DFT results

* Ag4 Co1 Ni3 [R3m]: MACE-MPA-0 (machine-learned potential) G_VRH 45.53 GPa, modulus of elasticity (Hill average) 121.6 GPa, elastic stiffness coefficient c11 215.8 GPa, elastic stiffness coefficient c12 105.8 GPa, elastic stiffness coefficient c13 69.57 GPa, elastic stiffness coefficient c33 195.2 GPa